{"formula": "a bilayer of GaSe-type Ga2SeTe (Te-Ga-Ga-Se from the bottom) on ZrSe2 in AbC BccB stacking", "case": "sites lettered from the bottom, anions in capitals, strained to a common lattice", "xc": "optB86b-vdW", "remark": "not checked against measurements; rough, as the gap is nearly or fully closed; sensitive to the choice of valence shells", "energy relative to AbC AbbA stacking [meV per unit cell]": 17.72, "d_int (distance between the layers' facing atomic planes) [Å]": 3.290}